Computed values

monoclinic KMn₂FeS₄ (P2/c) was studied in r²SCAN, where its ΔHf equals -1.1 eV atom⁻¹.

orthorhombic Li₂FeBr₄ (Cmmm) was studied in r²SCAN, where its calculated density equals 3.98 g/cm3, its decomposition energy ΔEd (compound minus competing phases) equals 8 meV atom⁻¹ and its cohesive energy equals 3.18 eV atom⁻¹.

Within optB86b-vdW, monoclinic Ho₂NBr₃ (C2/m) (remark: 4f moments left out) is found to have a 2D magnetization M2D of a freestanding layer of 0 μB per nm².

rhombohedral RbHg₃ (R3̄m) was studied in r²SCAN, where its calculated density equals 8.64 g/cm3, its decomposition energy ΔEd (compound minus competing phases) equals 30 meV atom⁻¹, its cohesive energy equals 0.76 eV atom⁻¹ and its DOS at the Fermi level equals 0.40 per eV per atom.

Within r²SCAN, trigonal BaRu₂O₆ (P3̄1m) is found to have a ΔHf of -1.6 eV atom⁻¹.

Within HSE06, SrPbLu2O6 (P21) is found to have a theoretical lowest direct bandgap of 3.97 eV.

Within PBE0, BaCd2WO6 (R3) is found to have a magnetization M of 0.0 μB per atom.

Within r²SCAN+rVV10, rhombohedral Ca₃ScSb₃ (R3c) is found to have a volume of 28 Å³/atom.

cubic Mn₃Ni₄Al (Im3̄m) was studied in r²SCAN, where its B0 equals 159 GPa.

monoclinic Sr₂Ru₃O₉(OH) (Cm) was studied in r²SCAN, where its theoretical lowest direct bandgap equals 0.43 eV.

monoclinic niobium tetrabromide (C2/m) was studied in r²SCAN, where its magnetization M equals 0.0 μB per atom.

Within r²SCAN, tetragonal LiTaMoO₆ (P4̄2₁m) is found to have a calculated density of 6.17 g/cm3, a decomposition energy ΔEd (compound minus competing phases) of 15 meV atom⁻¹ and a cohesive energy of 6.14 eV atom⁻¹.

Within HSE06, rhombohedral ordered Ba₀.₅Sr₀.₅TiO₃ (R3m) is found to have a theoretical electronic band gap of 3.7 eV. When Ba0.5Sr0.5TiO3 (alloy, Pm-3m) is measured, the optical gap is 3.05 eV (film, spin-coated at 5500 rpm on Si, annealed at 850 C, Tauc plot from reflectance).

hexagonal HoAuSi (P6₃mc) was studied in PBE, where its calculated density equals 10.59 g/cm3, its decomposition energy ΔEd (compound minus competing phases) equals -63 meV atom⁻¹ and its DOS at the Fermi level equals 0.38 per eV per atom.

Within r²SCAN, tetragonal Na₁₀Mn₁₃P₁₂ (P4mm) is found to have a calculated density of 3.36 g/cm3, a decomposition energy ΔEd (compound minus competing phases) of 26 meV atom⁻¹, a cohesive energy of 3.33 eV atom⁻¹ and a DOS at the Fermi level of 0.06 per eV per atom.

Within LDA against the same mixture, trigonal NaCaC₉ (P3̄m1) (compare: mixture) is found to have a LDA energy relative to the mixture of competing phases of -33 meV atom⁻¹.